Calculated properties

Crystal, Symmetry, Case, Functional, Remark, Result
InGaZnO4, P2/m, "Li on Zn's site next to a vacancy of O, Ga and Zn ordered in rows, charge +1, on the O site with 1 Zn at 1.98 Å and 3 In at 2.15 to 2.17 Å, atom: Li with 4 O at 1.91 to 1.97 Å, part of the defect", PBEsol ΔSCF on r2SCAN geometries, "such values missed their lab check, which had only other elements", Li 1s XPS chemical shift vs. Li on the Zn site (q = -1) 0.58 eV
diamond cubic elemental silicon, Fd3̄m, "complex of B at a substitutional site and the Li interstitial (B_Si–Liᵢ), charge 0, atom: Li with 1 B at 2.20 Å and 9 Si at 2.44 to 2.80 Å, part of the defect", r2SCAN ΔSCF, "such values missed their lab check, which had only other elements; one k-point can split like atoms by about 0.3 eV", "Li 1s BE shift referenced to the Li_i defect with charge +1 -0.64 eV; Li 1s BE shift due to initial-state effects, relative to the Li_i defect at q = +1 -0.66 eV; final-state contribution to the Li 1s core-level shift relative to interstitial Li in charge state +1 0.02 eV"
wurtzite ZnO, P63mc, "N on O's site next to interstitial Li, charge 0, atom: Li with 2 O at 1.91 Å, 1 N at 1.93 Å and 6 Zn at 2.40 to 2.41 Å, part of the defect", HSE06 ΔSCF on r2SCAN geometries, "such values missed their lab check, which had only other elements", Li 1s XPS chemical shift vs. Li on the Zn site (q = -1) 1.57 eV